product complex of the gas-phase ligand exchange Ru(acac)2(CO)2 + Al(CH3)3 → Ru(acac)(CH3)(CO)2 + Al(acac)(CH3)2, singlet; acac: acetylacetonate / ωB97M-V//ωB97X-D3(BJ) (remark: not checked against measurements) / ΔH(298 K) relative to separated reactants: -169.2 kJ mol⁻¹
intermediate complex in the ligand exchange Nb(CH$_{3}$)$_{3}$F$_{2}$ + Al(CH$_{3}$)$_{3}$ → Nb(CH$_{3}$)$_{4}$F + Al(CH$_{3}$)$_{2}$F in the gas phase, singlet state, after bond formation but before bond cleavage / PBE0-D3(BJ)//ωB97X-D3(BJ) (remark: not checked against measurements) / ΔH(298 K) relative to separated reactants: -48.1 kJ mol⁻¹
the reactant complex of the gas-phase ligand exchange MoHCl4 + BH3 → MoH2Cl3 + BH2Cl, doublet / ωB97M-V//ωB97X-D3(BJ) (ωB97X-V for some structures) (remark: not checked against measurements) / ΔH(298 K) relative to separated reactants: -67.4 kJ mol⁻¹
gas-phase CoCl$_{2}$ + SiH$_{2}$I$_{2}$ ligand-exchange product complex before dissociation into CoClI and SiH$_{2}$ClI, total spin 3/2 / PBE0-D3(BJ)//ωB97X-D3(BJ) (remark: not checked against measurements) / ΔH(298 K) relative to separated reactants: -81.4 kJ mol⁻¹
the reactant complex of the gas-phase protolysis CoCl2 + HN(CH3)2 → Co(N(CH3)2)Cl + HCl, quartet / PBE0-D3(BJ)//ωB97X-D3(BJ) (remark: not checked against measurements) / ΔH(298 K) relative to separated reactants: -134.8 kJ mol⁻¹
reactant complex of the gas-phase protolysis Co(tmeda)Cl2 + CH3CH(CH3)OH → Co(CH3CH(CH3)O)(tmeda)Cl + HCl, quartet; tmeda: tetramethylethylenediamine / PBE0-D3(BJ)//ωB97X-D3(BJ) (remark: not checked against measurements) / ΔH(298 K) relative to separated reactants: -47.0 kJ mol⁻¹
reactant complex of the gas-phase protolysis Ti(CH3CH(CH3)O)4 + HCl → Ti(CH3CH(CH3)O)3Cl + CH3CH(CH3)OH, in the singlet electronic state / PBE0-D3(BJ)//ωB97X-D3(BJ) (remark: not checked against measurements) / ΔH(298 K) relative to separated reactants: -40.7 kJ mol⁻¹
the product complex of the gas-phase ligand exchange WOF4 + TiCl4 → WOClF3 + TiCl3F, singlet / PBE0-D3(BJ)//ωB97X-D3(BJ) (remark: not checked against measurements) / ΔH(298 K) relative to separated reactants: -29.6 kJ mol⁻¹
product complex for the gas-phase protonolysis reaction Rh(NH$_{2}$)F$_{5}$ + NH$_{3}$ → Rh(NH$_{2}$)$_{2}$F$_{4}$ + HF, doublet state / r²SCAN-D4//ωB97X-D3(BJ) (remark: not checked against measurements; spin-contaminated) / ΔH(298 K) relative to separated reactants: -152.1 kJ mol⁻¹
reactant complex of the gas-phase ligand exchange TiHCpCl2 + BH3 → TiH2CpCl + BH2Cl, in the singlet electronic state / r²SCAN-D4//ωB97X-D3(BJ) (remark: not checked against measurements) / ΔH(298 K) relative to separated reactants: -174.7 kJ mol⁻¹
pre-reaction complex of the gas-phase protolysis TaBr5 + (CH3)2NNH2 → Ta(CH3N(CH3)NH)Br4 + HBr, multiplicity: singlet / PBE0-D3(BJ)//ωB97X-D3(BJ) (remark: not checked against measurements) / ΔH(298 K) relative to separated reactants: -108.7 kJ mol⁻¹
the reactant complex of the gas-phase protolysis BCl2OH + H2O → BCl(OH)2 + HCl, singlet / PBE0-D3(BJ)//ωB97X-D3(BJ) (remark: not checked against measurements) / ΔH(298 K) relative to separated reactants: -33.0 kJ mol⁻¹
reactant complex of the gas-phase oxygen transfer NbCp(CO)3 + N2O → NbOCp(CO)3 + N2, in the singlet electronic state / r²SCAN-D4//ωB97X-D3(BJ) (remark: not checked against measurements) / ΔH(298 K) relative to separated reactants: -34.5 kJ mol⁻¹
pre-reactive complex for gas-phase ligand exchange between TaH(CH$_{3}$O)$_{4}$ and AlH$_{3}$ to form TaH$_{2}$(CH$_{3}$O)$_{3}$ and AlH$_{2}$(CH$_{3}$O), in the singlet electronic state / PW6B95-D3(BJ)//ωB97X-D3(BJ) (remark: not checked against measurements) / ΔH(298 K) relative to separated reactants: -142.4 kJ mol⁻¹
gas-phase NbHF$_{4}$ + AlH$_{3}$ ligand-exchange product complex before dissociation into NbH$_{2}$F$_{3}$ and AlH$_{2}$F, in the singlet electronic state / PBE0-D3(BJ)//ωB97X-D3(BJ) (remark: not checked against measurements) / ΔH(298 K) relative to separated reactants: -164.8 kJ mol⁻¹
pre-reactive complex for gas-phase ligand exchange between NbH$_{2}$Cl$_{3}$ and SiH$_{4}$ to form NbH$_{3}$Cl$_{2}$ and SiH$_{3}$Cl, in the singlet electronic state / PW6B95-D3(BJ)//ωB97X-D3(BJ) (remark: not checked against measurements) / ΔH(298 K) relative to separated reactants: -13.8 kJ mol⁻¹
the reactant complex of the gas-phase protolysis Pt(CH3)2(cod) + H2O2 → Pt(CH3)(OOH)(cod) + CH4, singlet; cod: 1,5-cyclooctadiene / PW6B95-D3(BJ)//ωB97X-D3(BJ) (remark: not checked against measurements) / ΔH(298 K) relative to separated reactants: -27.8 kJ mol⁻¹
reactant complex of the gas-phase protolysis VOCl$_{3}$ + (CH$_{3}$)$_{3}$CNH$_{2}$ → VO((CH$_{3}$)$_{3}$CNH)Cl$_{2}$ + HCl, in the singlet electronic state / PBE0-D3(BJ)//ωB97X-D3(BJ) (remark: not checked against measurements) / ΔH(298 K) relative to separated reactants: -70.5 kJ mol⁻¹
reactant complex of the gas-phase insertion WH2Cp2 + SiF2 → WH(SiHF2)Cp2, in the singlet electronic state / r²SCAN-D4//ωB97X-D3(BJ) (remark: not checked against measurements) / ΔH(298 K) relative to separated reactants: -59.5 kJ mol⁻¹
reactant complex of the gas-phase ligand exchange PtH2(CH3)Cp + AlH3 → PtH3Cp + AlH2(CH3), in the singlet electronic state / PBE0-D3(BJ)//ωB97X-D3(BJ) (remark: not checked against measurements) / ΔH(298 K) relative to separated reactants: -58.3 kJ mol⁻¹